When one sodium atom on an unsupported, defect-free monolayer of 1T-PtS2 (where it lands, in a periodic sheet of 48 atoms) is calculated with HSE06+rVV10 on r2SCAN+rVV10 geometries (remark: the spin state depends on the k-mesh), the top filled electronic level, measured from the vacuum level on the side where the atom sits is -4.17 eV and the lowest unoccupied molecular orbital (LUMO) energy with respect to the vacuum on the atom's side of the sheet is -3.51 eV.

When one Na atom on defect-free freestanding single-layer 1H-MoS2 (where it lands, in a periodic sheet of 81 atoms) is calculated with HSE06+rVV10 on r2SCAN+rVV10 geometries (remark: the spin state depends on the k-mesh), the top filled electronic level, measured from the vacuum level on the side where the atom sits is -3.75 eV and the lowest unoccupied molecular orbital (LUMO) energy with respect to the vacuum on the atom's side of the sheet is -3.46 eV.

When single Li atom on freestanding pristine monolayer GaS (where it lands, in a periodic sheet of 64 atoms) is calculated with r2SCAN+rVV10 (remark: the spin state depends on the k-mesh), the top filled electronic level, measured from the vacuum level on the side where the atom sits is -3.26 eV and the lowest unoccupied molecular orbital (LUMO) energy with respect to the vacuum on the atom's side of the sheet is -3.14 eV.

We ran HSE06+rVV10 on r2SCAN+rVV10 geometries on an isolated Ag atom on suspended single-layer h-BN containing a hexavacancy (one hexagonal ring removed) (where it lands, in a periodic sheet of 66 atoms) and found that its top filled electronic level, measured from the vacuum level on the side where the atom sits is -4.30 eV and its lowest unoccupied molecular orbital (LUMO) energy with respect to the vacuum on the atom's side of the sheet is -2.82 eV.